DFT results

Task: estimate the LC-ωPBE result for Si dangling bond back-bonded to two Si and one O near the HfSiO₄/Si(001) interface (0.6 Å into the Si from interface 2, the lower (001) face of Si against HfSiO4, total charge 0, reaction: Si• + HCl → Si-Cl + H) (remark: one path at one site in one model; the released atom ends up bonded, not free; an end point may not be fully relaxed; the path dips below its end; not checked against measurements).
Answer: final-state energy relative to the isolated neutral dangling bond and gas-phase HCl 0.64 eV